First-principles data

Compound	Space group	Case	Method	Result
Ti6C5S	C2/m	-	r²SCAN	DOS within ~0.4 eV of E$_{F}$ 0.287 states/eV per atom
ordered Ir$_{2}$Si$_{0.5}$Ge$_{0.5}$	Pmn2$_{1}$	+5.4% shear strain between [100] and [001]	r²SCAN	DOS within ~0.4 eV of E$_{F}$ 0.479 states/eV per atom; strain energy per atom 13.72 meV per atom; stress in shear 5.766 GPa
Ni$_{2}$AgS$_{4}$	P2/m	at 6 GPa	HSE	DOS within ~0.4 eV of E$_{F}$ 0.128 states/eV per atom
CoAlGe	Pnma	-	WC	DOS within ~0.4 eV of E$_{F}$ 0.526 states/eV per atom
TaRhGa	Pnma	-	vdW-DF	DOS within ~0.4 eV of E$_{F}$ 0.602 states/eV per atom
Fe2Pt5Zn	I4/mmm	no spin	r²SCAN+rVV10	DOS within ~0.4 eV of E$_{F}$ 1.194 states/eV per atom; energy relative to the ferromagnetically initialized state 1435 meV per Fe atom
Mo$_{2}$ReSnS$_{8}$	Pm	-	rVV10	DOS within ~0.4 eV of E$_{F}$ 0.314 states/eV per atom; energy relative to the Pmm2 ordering with 57% unlike pairs -7.037 meV per atom
C$_{20}$H$_{20}$F$_{6}$O$_{4}$PS$_{12}$	P-1	+0.75% uniaxial strain along [010]	vdW-DF-cx	DOS within ~0.4 eV of E$_{F}$ 0.069 states/eV per atom
Mg$_{3}$Y$_{2}$CuAu	P1	-	HSE	DOS within ~0.4 eV of E$_{F}$ 0.488 states/eV per atom
CuAsSe$_{4}$	I4$_{1}$md	-	MS-B86bl	DOS within ~0.4 eV of E$_{F}$ 0.697 states/eV per atom
MgCd2Y3Au2Ag	Amm2	Amm2 order with 67% unlike pairs	HISS	DOS within ~0.4 eV of E$_{F}$ 0.532 states/eV per atom
Ni$_{3}$PtAg$_{5}$	Imm2	no spin	BEEF-vdW	DOS within ~0.4 eV of E$_{F}$ 1.085 states/eV per atom